Within SCAN, TiV3N4 [Pm-3m] (remark: doubtful: the cell and its end members may not have kept one structure) is found to have an energy of mixing from TiN and VN in the Fm-3m structure of 0.924 meV/atom.
Within r2SCAN+rVV10, the (100) surface of YCo2Ge2 [P4/nmm] (6.0 Å film) is found to have a surface energy of 1.83 J/m2.
Within WC, LaTiPO [P4/nmm] is found to have a density of states within about 0.4 eV of the Fermi level of 0.512 states/eV per atom.
A neutral H interstitial in InGa2P3 [P3m1] (36-site supercell) was studied in r2SCANh (remark: doubtful: differences from other cells or methods may come from unequal k-meshes, smearings or other settings), where its calculated widest gap near the Fermi level equals 0.731 eV, its net spin moment of the cell equals 1 μB and its largest spin moment on one atom equals 0.171 μB.
a Ti3Co2(110) slab [P4/mmm] (slab thickness = 6.2 Å) was studied in r2SCAN meta-GGA (remark: doubtful: two programs disagree under PBEsol), where its density of states within about 0.2 eV of the Fermi level equals 0.681 states/eV per atom and its largest spin moment on one atom equals 1.351 μB.
Within DFT-LDA, Pb2AlBiO6 [Fm-3m] (remark: doubtful: it includes the strain energy of another functional's geometry) is found to have an energy of formation of -1.69 eV/atom.
Within DFT (PBEsol), a (010) film of Sc3As2S (about 8 Å thick, with Al for the outermost Sc) (remark: doubtful) is found to have a work function of 4.72 eV.
Within r2SCAN+SOC, the (110) surface of Ti2NbIn [P4/mmm] (7.1 Å film) is found to have a work function of 4.41 eV.